1. tetragonal NbMoAl6 [P4/mmm, No. 123], -4.5% axial strain in the [001] direction: WC mean density of states in a window of roughly ±0.2 eV centred on EF 0.489 states/eV per atom
2. Pb4Cu4TeSSe4 [P-1]: B3LYP (remark: doubtful) calculated energy gap 0.89 eV
3. Sc3SnN2 [P63/mmc], at 6 GPa: r2SCAN meta-GGA mean density of states in a window of roughly ±0.4 eV centred on EF 0.229 states/eV per atom
4. hexagonal RhCo3 [P-6m2, No. 187], -0.5% axial strain in the [0001] direction: r²SCAN+rVV10 mean density of states in a window of roughly ±0.2 eV centred on EF 0.773 states/eV per atom, average Fermi velocity 3.884 10⁵ m/s, spin polarisation in the vicinity of the Fermi level -59.96 %, maximum atom-resolved spin moment 1.917 μ_B
5. MgAl2HfO6 [R3]: BLYP calculated energy gap 5.48 eV
6. monoclinic FeCoB2 [P21/m, No. 11], 40% unlike-species pairs, P21/m ordering: PBEsol+DMFT calculated energy gap 0.00 eV
7. rhombohedral Zr2PtNiGe2 [R3m, No. 160]: mTASK calculated smallest valence-to-conduction band gap at the same k-point 1.645 eV
8. rhombohedral Sr2MnBr6 [R-3, No. 148]: r²SCAN+rVV10 enthalpy of formation -2.17 eV per atom